{"compound": "HfCoPtIn", "space_group": "R3m", "system": "neutral vacant indium site, 32-atom cell, from the pure elements", "method": "r2SCAN", "remark": "doubtful: it includes the strain energy of another functional's geometry", "defect formation enthalpy ΔHf [eV]": 3.0}
{"compound": "CaCdI₄", "space_group": "C2/m", "system": "neutral iodine-on-calcium antisite defect, 36-atom cell, from the pure elements", "method": "r2SCAN+D3(BJ)", "defect formation enthalpy ΔHf [eV]": 7.0}
{"compound": "tantalum diarsenide", "space_group": "C2/m", "system": "neutral vacant arsenic site (6-fold site), 36-atom cell, Ta-rich", "method": "r2SCAN+D3(BJ)", "defect formation enthalpy ΔHf [eV]": 2.2}
{"compound": "Cd₄Hg₂Se₅Te", "space_group": "Cm", "system": "neutral vacant cadmium site (site 4 of 4), 36-atom cell, from the pure elements", "method": "r2SCAN+SOC", "remark": "doubtful: it includes the strain energy of another functional's geometry", "defect formation enthalpy ΔHf [eV]": 3.0}
{"compound": "MgSnO₂", "space_group": "Aem2", "system": "neutral interstitial fluorine, 32-atom cell, from the pure elements", "method": "PET-MAD-S 1.6+D3(BJ) (machine-learned potential)", "defect formation enthalpy ΔHf [eV]": -2.5}
{"compound": "SrCa2Pt8Pd", "space_group": "C2/m", "system": "neutral Pt vacancy (7-fold site), 36-atom cell, from the pure elements", "method": "r2SCAN", "defect formation enthalpy ΔHf [eV]": 2.0}
{"compound": "MgCd₅Te₆", "space_group": "P2", "system": "neutral magnesium-on-cadmium antisite defect (site 1 of 3), 24-atom cell, from the pure elements", "method": "r2SCAN", "defect formation enthalpy ΔHf [eV]": -1.0}
{"compound": "Ta₃W₂N₅", "space_group": "P6̄m2", "system": "neutral tantalum-on-tungsten antisite defect, 40-atom cell, from the pure elements", "method": "r2SCAN", "defect formation enthalpy ΔHf [eV]": -2.7}